1. elementary step SiCl2(CH3)2* + * → SiCl(CH3)2* + Cl* on Ni(111): r2SCAN+rVV10//rev-vdW-DF2 (remark: not checked against measurements) reaction energy (each species adsorbed separately) -1.42 eV
2. the reaction SiCH3* + H* → CH4* + Si* on Si-terminated tetragonal MoSi2(112): r2SCAN+rVV10//rev-vdW-DF2 (remark: not checked against measurements; the surface itself rearranges) reaction energy (each species adsorbed separately) 0.60 eV
3. TiN(100) (clean surface), reaction WF6 → WF5* + F* at a full inhibitor layer of aniline (bound by aniline → C6H6N* + ½ H2; 4.5 per nm²), surface cell area 1.78 nm²: rev-vdW-DF2//r2SCAN+rVV10 (remark: not checked against measurements; other bonds change too) reaction energy (from the separated reactants to the adsorbed products) -1.18 eV
4. reaction RhCl2(a) → RhCl(a) + Cl(a) on RhSi(011) in the MnP structure with Si termination (axes b < a < c): RPBE//rev-vdW-DF2 (remark: this method puts whole depositions too far uphill) reaction energy (each species adsorbed separately) -0.67 eV
5. the reaction chain-C6* → 2 CCC* on Al/Co-terminated CoAl(110), chain-C6: a chain of bare carbon atoms: r2SCAN+rVV10//rev-vdW-DF2 (remark: not checked against measurements; the energy of spin polarization is rev-vdW-DF2's; the program warned about an electronic state; the slab's lower magnetic state isn't used) reaction energy (each species adsorbed separately) -0.16 eV
6. reaction Ru(dmpd)2* + H* → Ru(dmpd)* + Hdmpd* on Ru(0001), Hdmpd: 2,4-dimethyl-1,3-pentadiene, dmpd: 2,4-dimethylpentadienyl: r2SCAN+rVV10//rev-vdW-DF2 (remark: this method puts whole depositions too far uphill) reaction energy (each species adsorbed separately) -3.11 eV
7. HCHO* → CH2* + O* on Al/Rh-terminated RhAl(110): r2SCAN+rVV10//rev-vdW-DF2 (remark: not checked against measurements) reaction energy (each species adsorbed separately) -0.46 eV
8. reaction AlCpCl* → AlCl* + (Cp)* on Al/Sc-terminated Al3Sc(111): RPBE//rev-vdW-DF2 (remark: this method puts whole depositions too far uphill) reaction energy (each species adsorbed separately) -0.68 eV
9. surface reaction SiHCH3_ads → CH3_ads + SiH_ads on CoSi2(111), Si termination: optB88-vdW//rev-vdW-DF2 (remark: not checked against measurements) reaction energy (each species adsorbed separately) 0.20 eV
10. the reaction cyclo[CCH(O)CH2CH2CCHCH2CH2]* → cyclo[CCH(O)CH2CH2CCHCH2CH]* + H* on Ir(111): rev-vdW-DF2 (remark: not checked against measurements) reaction energy (each species adsorbed separately) -0.62 eV
11. a-Y2Si2O7, reaction Y-O + H2O → Y-OH + H-O of one molecule with one Y-O bond, at one 2.26 Å bond picked for a low product, with the attacked Y bonded to 8 O, and the leaving O to 1 Si and 2 Y at angles of 98° and 141° to the bond: r2SCAN on r2SCAN+rVV10 geometries (remark: the same calculation in r2SCAN+rVV10 missed its lab check on reaction energies; a learned potential made the glass; other bonds change too; the search is unsure in glasses with a metal; the attacked bond doesn't fully break) reaction energy (from the free gas and the empty glass, negative if favourable) -1.49 eV
12. formation of adsorbed EtCp and SiI from adsorbed cyclo[C(CH2CH3)(SiI)CHCHCHCH] on silicon-terminated IrSi(011) (axis convention b < a < c): RPBE//rev-vdW-DF2 (remark: not checked against measurements; an adsorbate has partly split) reaction energy (each species adsorbed separately) -0.14 eV
13. elementary step SiHCl2* + * → SiCl2* + H* on Rh(111): RPBE//rev-vdW-DF2 (remark: not checked against measurements) reaction energy (each species adsorbed separately) -0.90 eV
14. Si(001)-(2×1):H, reaction H* + H* → H2(g) (recombinative desorption) with one atom from each of two neighbouring top atoms that aren't dimerised (GeH-H and GeH-H), 2.36 nm² supercell: HSE06-D3(BJ)//r2SCAN+rVV10 with a CCSD(T) cluster correction (remark: not checked against measurements) reaction energy (to the separated products) -0.07 eV, reaction energy (to the adsorbed products, before desorption) -0.10 eV, desorption energy of the gaseous product 0.03 eV
15. amorphous SiO2 with 4.1×10¹⁴ OH/cm², reaction Ru(tmm)(CO)3 → Ru(tmm)(CO)2* + CO (Ru(tmm)(CO)3 = tricarbonyl(trimethylenemethane)ruthenium) at a full inhibitor layer of methanesulfonic acid (bound by MeSO3H + OH* → CH3SO3* + H2O; 3.4 per nm²), less one molecule per cell,, surface cell area 1.45 nm²: ωB97M-V//r2SCAN+rVV10 (remark: not checked against measurements; a product has no bond to the surface, and might desorb; one patch of a glass that a learned potential made; the slab has a lower form) reaction energy (from the separated reactants to the adsorbed products) 0.66 eV, reaction energy (from the separated reactants to the separated products) 0.95 eV
16. F-covered Re(0001) (8.6 F atoms per nm² on the terrace), etch step *ReF3 + *F → ReF4(g) (the Re is an adatom, and takes F from the terrace), 1.05 nm² supercell: RPBE//r2SCAN+rVV10 (remark: not checked against measurements; the open-shell product is less sure) reaction energy (to the separated products) 1.91 eV, desorption energy of the gaseous product 2.28 eV